compound, system, method, remark, ΔE_vac (P+ surface minus P− surface) [eV]
a free-standing (011) film of 8 cation layers cut from polar orthorhombic (Pca21) Hf0.5Zr0.5O2, "polar axis c, Hf and Zr in alternate planes, with 3 NH3 taken up on each face per 37 Å² cell", r2SCAN on r2SCAN+rVV10 geometries, not checked against measurements; some molecules are loosely bound and turn easily; sensitive to the arrangement of H, -0.92
isolated slab with 6 metal-atom layers built from bulk ferroelectric Pca21 HfO2 in the (011) orientation, "bulk polarization along c, pristine surfaces", LDA on r2SCAN+rVV10 geometries, not checked against measurements; it may have no barrier to the lower form; only metastable, -1.17
a free-standing (101) film of 8 cation layers cut from polar orthorhombic (Pca21) ZrO2, "polar axis c, at -1.5% biaxial strain, with 1 × (OH⁻ added on the positive face and H⁺ added on the negative face) per 36 Å² cell", r2SCAN+rVV10, not checked against measurements; sensitive to the arrangement of H, -0.03